DFT results

compound, system, method, remark, ²⁷Al Fermi contact coupling A_iso [MHz], ²⁷Al dipolar hyperfine coupling b (A_∥ = a_iso + 2b) [MHz]
2H-aluminum nitride, "Hf_Al-Hf_Al complex, charge +1, spin 1/2, about Cs symmetry, nucleus: Al with 4 N at 1.88 to 1.90 Å, 5.34 Å from the atom with the most spin", PBEsol on HSE06 geometries, the isotropic part lacks core polarization, 14.3, 0.70